formula  space group  theory  remark  ΔH_f [eV/atom]
Cu5Co  #65  AM05  doubtful: it includes the strain energy of another functional's geometry  0.12
NbVO5  #129  r2SCAN+D3(BJ)  -  -2.55